DFT results

Compound; Space group; Theory; V/N [Å^3/atom]
HgYbF4; P4/mmm; r2SCAN meta-GGA; 14.6